Simulation summary

[r2SCAN+D3(BJ)] monoclinic RuO4 [C2/c], biaxial ε_∥ = -3%, (100) plane: energy relative to the unstrained structure = 4.276 meV per atom, mean in-plane stress (negative in compression) = -1.352 GPa
[PET-MAD-S 1.6 (machine-learned potential)] tetragonal Y2Cu4As5 [I4/mmm], +1.6% strain along [110], no Poisson relaxation: energy relative to the unstrained structure = 2.038 meV per atom, stress along the uniaxial loading direction (positive for tension) = 2.241 GPa
[PET-OMat-S+D3(BJ) (machine-learned potential)] tetragonal Ba2MgF6 [I4/mmm], sheared by +2.25% between the [001] and [100] axes: energy relative to the unstrained structure = 0.845 meV per atom, shear stress = 0.796 GPa
[PET-OMat-S (machine-learned potential)] Nb2AlC MAX phase [P63/mmc], +2.4% shear strain between [1-100] and [11-20]: energy relative to the unstrained structure = 2.719 meV per atom, shear stress = 2.494 GPa
[MACE-MPA-0 (machine-learned potential)] rhombohedral LuZnPO [R-3m], [0001] axis strained uniaxially by +1.2%: energy relative to the unstrained structure = 1.154 meV per atom, stress along the uniaxial loading direction (positive for tension) = 1.897 GPa
[GFN1-xTB (tight binding)] fcc Ir [Fm-3m], biaxial ε_∥ = -1.5%, (110) plane: energy relative to the unstrained structure = 9.264 meV per atom, mean in-plane stress (negative in compression) = -6.465 GPa
[PBEsol] tetragonal Li5HCl4 [I4/mmm], +2% strain along [110], no Poisson relaxation: energy relative to the unstrained structure = 0.888 meV per atom, stress along the uniaxial loading direction (positive for tension) = 1.146 GPa
[EAM (force field)] orthorhombic FeCu2 [Fmmm], biaxial ε_∥ = +1.5%, (001) plane (remark: not the ground state): energy relative to the unstrained structure = 1.290 meV per atom, mean in-plane stress (negative in compression) = 1.031 GPa